Relaxed structures from a DFT study of the aqueous oxidation of the Si-Ge bond of SiH(GeH3)(OH)-GeH3 (a cluster model of SiGe) by ClO⁻; 3 further explicit waters

They can include metastable forms and fragments. Learned potentials proposed many of the starting structures.

The reactants' complex (1 Cl, 2 Ge, 14 H, 5 O and 1 Si atoms, charge -1, singlet), relaxed in B3LYP-D4 in a continuum of water:
23
pbc="F F F"
O 0.419 1.512 -0.048
Si 1.567 0.385 0.354
Ge 1.748 0.087 2.726
Ge 1.124 -1.72 -0.705
O -1.972 0.613 -0.115
Cl -3.077 1.899 0.016
O -1.804 -0.112 -2.673
O -2.156 -0.993 2.015
O 0.17 1.894 -2.863
H -0.556 1.19 -0.038
H 2.868 0.913 -0.137
H 1.939 1.435 3.458
H 0.493 -0.585 3.327
H 2.956 -0.814 3.071
H 2.192 -2.763 -0.306
H -0.253 -2.274 -0.285
H 1.132 -1.601 -2.246
H -0.514 1.192 -2.936
H -1.349 -0.967 -2.679
H -2.093 -0.387 1.226
H -1.29 -0.919 2.445
H -1.909 0.115 -1.704
H 0.364 1.9 -1.903

The products' complex (1 Cl, 2 Ge, 14 H, 5 O and 1 Si atoms, charge -1, singlet), relaxed in B3LYP-D4 in a continuum of water:
23
pbc="F F F"
O -0.751 -0.354 -1.52
Si 0.525 -1.211 -0.914
Ge 2.603 -0.281 -1.635
Ge -0.358 -2.18 1.993
O 0.539 -1.199 0.731
Cl -1.717 2.793 1.344
O -2.922 0.003 0.342
O -0.532 2.299 -1.491
O 1.078 1.345 1.846
H -0.67 0.642 -1.558
H 0.31 -2.602 -1.386
H 2.71 -0.271 -3.175
H 2.768 1.17 -1.14
H 3.79 -1.105 -1.088
H -1.368 -3.049 1.231
H -1.017 -1.148 2.913
H 0.724 -3.006 2.701
H -2.247 -0.23 -0.326
H -2.594 0.852 0.71
H -1.092 2.737 -2.15
H -0.928 2.54 -0.617
H 0.219 1.802 1.72
H 0.932 0.454 1.468

An intermediate (1 Cl, 2 Ge, 14 H, 5 O and 1 Si atoms, charge -1, singlet), relaxed in B3LYP-D4 in a continuum of water:
23
pbc="F F F"
O 1.065 0.213 -1.683
Si 0.281 0.839 -0.194
Ge 0.499 3.157 -0.785
Ge -1.839 -0.185 -0.77
O -0.648 1.218 1.442
Cl 0.249 2.087 2.641
O -1.032 -1.259 2.583
O 0.378 -3.223 1.12
O 1.488 -2.429 -1.345
H 0.617 0.427 -2.516
H 1.368 0.225 0.613
H 0.222 3.353 -2.299
H 1.927 3.72 -0.556
H -0.466 4.114 -0.041
H -2.232 0.304 -2.19
H -1.71 -1.724 -0.881
H -3.06 0.091 0.138
H -0.656 -1.235 3.475
H -0.909 -0.345 2.226
H 0.737 -2.863 0.279
H -0.085 -2.478 1.561
H 2.448 -2.548 -1.295
H 1.36 -1.459 -1.521
